{"compound": "Sc5GeS5", "space_group": "C2/m", "method": "PET-OMat-S (machine-learned potential)", "wavenumber of the lowest-lying optical phonon at the Brillouin zone centre (negative if imaginary) [1/cm]": 122.9}